Computed values

Task: estimate the HISS result for a Ga dangling bond with three N back-bonds plus an added O atom near the interface between Si3N4 and the polar faces of Al0.25Ga0.75N (0.6 Å from interface 1 on the Al0.25Ga0.75N side, metal-face Al0.25Ga0.75N(0001) in contact with Si3N4) (remark: one site in one model; shallow levels aren't counted; a lower structure may be missing; the passivant also bonds to other atoms).
Answer: stable charge state across the Al0.25Ga0.75N band gap -1 e